DFT results

- PTi3 (P42/n, no. 86), (101) facet: DFT-r2SCAN work function φ 3.70 eV